Simulation summary

| crystal | system | functional | calculated smallest direct gap [eV] |
|---|---|---|---|
| scheelite-type rubidium perrhenate | (100)-plane biaxial strain: +3%, cell clamped out of plane | HSE | 5.846 |